Computed values

compound, symmetry, theory, net magnetization [Bohr magnetons per atom]
Tl2BaCl4, I4/mmm, PBEsol, 0.00
ZnNi2Co2O5, R-3m, r2SCAN+U, 0.00
half-Heusler lanthanum platinum bismuthide, "F-43m, cubic", r2SCAN+rVV10, 0.00
CuScS2, P3m1, HSE06, 0.00